First-principles data

compound; case; method; remark; result
breaking of the Ga-O bond in a cluster model of Ga₂O₃, GaF₂(H₂O)-OGa(OH)₂(H₂O), on reaction with OH⁻ in the aqueous phase; 3 extra explicit H2O, [etchant] = 1 M, hydrolysis pathway; r2SCAN-D4/SMD//B3LYP-D4; "this method missed its lab check; the metal has fewer neighbors than in many solids, so may react far more easily than its film; the metal may hold too few waters; ωB97M-V's barriers on metals are below measured ones; forms with a further bridge, which can be much lower, were left out"; "maximum Gibbs energy rise from the reactants or any minimum to a later transition state at 25 °C 28.9 kJ mol⁻¹; decadic logarithm of the Eyring–Polanyi rate per bond in s⁻¹ at 25 °C with etchant at 1 mol dm⁻³ 7.7"
the aqueous cleavage of the Si-O bond of Si(NH2)(OH)2-OSiH3 (a cluster model of silicon oxynitride) by F⁻; 3 further explicit waters, etchant at 1 mol/L, associative path; PBE0-D3(BJ)/SMD//B3LYP-D4; this method missed its lab check; "maximum Gibbs energy rise from the reactants or any minimum to a later transition state at 25 °C 60.6 kJ mol⁻¹; decadic logarithm of the Eyring–Polanyi rate per bond in s⁻¹ at 25 °C with etchant at 1 mol dm⁻³ 2.2"
H₃O⁺-mediated hydrolysis of the Si–O bond of Si(CH₃)₃-OSi(CH₃)₃ in water; explicit solvation by 3 extra waters, 1 molar etchant, direct channel, not via an adduct; r2SCAN-D4/SMD//B3LYP-D4; "this method missed its lab check; a structure keeps a stray imaginary mode; probably too high, as the hydronium must stay beside the bond"; "maximum Gibbs energy rise from the reactants or any minimum to a later transition state at 25 °C 94.6 kJ mol⁻¹; decadic logarithm of the Eyring–Polanyi rate per bond in s⁻¹ at 25 °C with etchant at 1 mol dm⁻³ -3.8"
Ge-H bond cleavage in GeH(SiH₃)₂-H (SiGe cluster model) by aqueous OH⁻; explicit solvation by 3 extra waters, 1 molar etchant, direct channel, not via an adduct; r2SCAN-D4/SMD//B3LYP-D4; "this method missed its lab check; ωB97M-V's barriers for Ge and SiGe are far above those from measured etch rates"; "maximum Gibbs energy rise from the reactants or any minimum to a later transition state at 25 °C 113.2 kJ mol⁻¹; decadic logarithm of the Eyring–Polanyi rate per bond in s⁻¹ at 25 °C with etchant at 1 mol dm⁻³ -7.0"
reaction of F⁻ with the Ge(GeH₃)F₂–H cluster model of Ge that breaks the Ge–H bond in water; 1 M etchant, 3 more waters treated explicitly, associative channel; PBE0-D3(BJ)/SMD//B3LYP-D4; "this method missed its lab check; ωB97M-V's barriers for Ge and SiGe are far above those from measured etch rates"; "maximum Gibbs energy rise from the reactants or any minimum to a later transition state at 25 °C 134.6 kJ mol⁻¹; decadic logarithm of the Eyring–Polanyi rate per bond in s⁻¹ at 25 °C with etchant at 1 mol dm⁻³ -10.8"
Si–H oxidation in SiH(SiH₃)₂–H (Si cluster model) by HOCl(aq); one-step oxidation, [etchant] = 1 M, 3 extra explicit H2O; DLPNO-CCSD(T)/CBS//B3LYP-D4 plus ωB97M-V/SMD solvation; "this method missed its lab check; B3LYP-D4 and ωB97M-V disagree, so the saddle may be misplaced"; "maximum Gibbs energy rise from the reactants or any minimum to a later transition state at 25 °C 132.4 kJ mol⁻¹; decadic logarithm of the Eyring–Polanyi rate per bond in s⁻¹ at 25 °C with etchant at 1 mol dm⁻³ -10.4"
Si–O bond cleavage in the silicon oxynitride cluster model SiF₃-OSi(NH₂)₃ by HF in aqueous solution; 1 M etchant, 3 more waters treated explicitly, associative channel; r2SCAN-D4/SMD//B3LYP-D4; this method missed its lab check; "overall free-energy barrier ΔG‡ (25 °C, largest climb from the reactants or any earlier minimum, even an off-pathway one) 33.2 kJ mol⁻¹; decadic logarithm of the Eyring–Polanyi rate per bond in s⁻¹ at 25 °C with etchant at 1 mol dm⁻³ 7.0"
aqueous cleavage of the Si-O bond of Si(CH3)3-OSi(OH)3 (a cluster model of a silylated oxide or low-k film) by water (helped by H2SO4); reactants plus 3 explicit H2O, preformed etchant complex conc. 1 M, direct non-adduct route; ωB97M-V/C-PCM//B3LYP-D4; this method missed its lab check; "maximum Gibbs energy rise from the reactants or any minimum to a later transition state at 25 °C 78.1 kJ mol⁻¹; log₁₀(k_TST/s⁻¹) per bond (25 °C, [preassociated etchant] = 1 M) -0.9"
wet-etch step in which aqueous F⁻ breaks the Zr-O bond of the ZrO₂ cluster model Zr(OH)₂F-OZr(OH)₃; 3 added explicit waters, c(etchant) = 1 mol/L, via initial addition of the new group to the metal; r2SCAN-D4/SMD//B3LYP-D4; "this method missed its lab check; the metal has fewer neighbors than in many solids, so may react far more easily than its film; the metal may hold too few waters; ωB97M-V's barriers on metals are below measured ones; forms with a further bridge, which can be much lower, were left out"; "maximum Gibbs energy rise from the reactants or any minimum to a later transition state at 25 °C 52.8 kJ mol⁻¹; decadic logarithm of the Eyring–Polanyi rate per bond in s⁻¹ at 25 °C with etchant at 1 mol dm⁻³ 3.5"
aqueous-phase, H₂PO₄⁻-mediated Si–N hydrolysis of the SiN_x cluster model Si(OH)₃-NHSiH₃; 1 M etchant, 3 more waters treated explicitly, associative channel; ωB97M-V/SMD//B3LYP-D4; "this method missed its lab check; ωB97M-V's Si-N barriers are far below those from measured etch rates"; "maximum Gibbs energy rise from the reactants or any minimum to a later transition state at 25 °C 55.3 kJ mol⁻¹; decadic logarithm of the Eyring–Polanyi rate per bond in s⁻¹ at 25 °C with etchant at 1 mol dm⁻³ 3.1; log k2 (Eyring, per bond, k2 in M⁻¹ s⁻¹, 25 °C, infinite dilution) 3.1"
aqueous cleavage of the Si-Si bond of SiH3-SiH3 (a cluster model of silicon) by HF with H3O⁺; reactants plus 3 explicit H2O, preformed etchant complex conc. 1 M, direct non-adduct route; LC-ωPBE-D3(BJ)/SMD//B3LYP-D4; this method missed its lab check; "maximum Gibbs energy rise from the reactants or any minimum to a later transition state at 25 °C 147.2 kJ mol⁻¹; log₁₀(k_TST/s⁻¹) per bond (25 °C, [preassociated etchant] = 1 M) -13.0"
aqueous cleavage of the Si-O bond of Si(OH)3-OSO2OH (a cluster model of SiO2 in sulfuric acid) by H3PO4; 1 M etchant, 3 more waters treated explicitly, associative channel; r2SCAN-D4/SMD//B3LYP-D4; this method missed its lab check; "maximum Gibbs energy rise from the reactants or any minimum to a later transition state at 25 °C 41.1 kJ mol⁻¹; decadic logarithm of the Eyring–Polanyi rate per bond in s⁻¹ at 25 °C with etchant at 1 mol dm⁻³ 5.6"